When the CpIr(C2H4)2/SiH2Cl2 thermal ALD process for IrSi on Si-terminated IrSi(011) (b < a < c) (doses: 10 Pa for 2 s then 100 Pa for 10 s, with 5 s purges) is calculated with a mean-field microkinetic model on optB88-vdW//rev-vdW-DF2 (worse than guessing on published processes) (remark: this model missed its lab check; growth from the precursor alone may be false; the model has no sink for the precursor's carbon, so any that stays limits growth; some by-products' volatility is assumed; no growth of IrSi; that may be false, as this functional puts deposition too far uphill), the net areal density of Ir atoms added per cycle at 100 °C is 0.00 atoms/nm² and the net areal density of Si atoms added per cycle at 100 °C is 0.00 atoms/nm².

We ran a mean-field microkinetic model on optB88-vdW//rev-vdW-DF2 (worse than guessing on published processes) on thermal ALD of Ir on Ir(100) from IrCp(CO)2, then H2O (doses: 10 Pa for 2 s then 100 Pa for 10 s, with 5 s purges) (remark: this model missed its lab check; the precursor already loosens a ligand as it lands; the model has no sink for the precursor's carbon, so any that stays limits growth; no growth of Ir, with solid C favoured; that may be false, as this functional puts deposition too far uphill) and found that its net areal density of Ir atoms added per cycle at 100 °C is 0.00 atoms/nm² and its net areal density of Ir atoms added per cycle at 200 °C is 0.00 atoms/nm².